Pd8Zn2Sb(110) (C2/m), 7.7 Å film by vdW-DF-cx → density of states within about 0.2 eV of the Fermi energy 0.436 states/eV per atom
CoNiSi(110) (Pnma), 4.4 Å film by r2SCAN → density of states within about 0.2 eV of the Fermi energy 0.628 states/eV per atom, spin polarization P close to the Fermi level -31.28 %, maximum atom-resolved spin moment 1.616 μB
MgPd2As (Cmcm), (001) surface, 14.4 Å film by v2-sregTM → density of states within about 0.2 eV of the Fermi energy 0.437 states/eV per atom
VMo2CrN4(11-20) (P3m1), 6.9 Å film by HSE06 → density of states within about 0.2 eV of the Fermi energy 0.368 states/eV per atom
TiCoAl(10-10) (P6_3/mmc), 3.6 Å film by vdW-DF2 → density of states within about 0.2 eV of the Fermi energy 1.084 states/eV per atom
BaAu2BiSb (P4/nmm) by r2SCAN+rVV10 → density of states within about 0.2 eV of the Fermi energy 0.395 states/eV per atom
Mg4RhNi(100) (I422), 6.2 Å film by TM (remark: doubtful) → density of states within about 0.2 eV of the Fermi energy 0.536 states/eV per atom
Ba3Au4Cu2 (C2/m), (110) surface, 8.5 Å film by r2SCAN → density of states within about 0.2 eV of the Fermi energy 0.369 states/eV per atom
Ta2NbRu2Cu, (110)-oriented film, about 8 Å thick by r2SCAN → density of states within about 0.2 eV of the Fermi energy 0.611 states/eV per atom
Ag2Sn, (100)-oriented film, about 7 Å thick, with Zr for the outermost Sn by N12 (remark: doubtful) → density of states within about 0.2 eV of the Fermi energy 0.764 states/eV per atom
MgMnAu2 (P4/mmm), (110) surface, 6.8 Å film by r2SCAN → density of states within about 0.2 eV of the Fermi energy 0.373 states/eV per atom, maximum atom-resolved spin moment 4.328 μB
CaYPt2 (Fm-3m) by HSEsol → density of states within about 0.2 eV of the Fermi energy 0.379 states/eV per atom, average Fermi velocity 9.315 10⁵ m/s